Calculated properties

Calculations on the band of the umbrella of CH3 bonded to Hf (one mode per cell) at the reacting site after the step O-H* + HfCp2Me2 → O-Hf(C5H5)2Me* + CH4 on (101) surface of α-cristobalite SiO2 with 4.9 Q³ silanols/nm² (1.6 nm² cell) with r2SCAN+rVV10 (remark: such values missed their lab check in r2SCAN+rVV10; the product may have lower forms) yield a harmonic wavenumber of 1153 cm-1 and a harmonic wavenumber with D in place of H of 891 cm-1.